DFT results

At the PBEsol level, CuRu$_2$W (#123) shows an elastic Debye temperature of 376.0 K.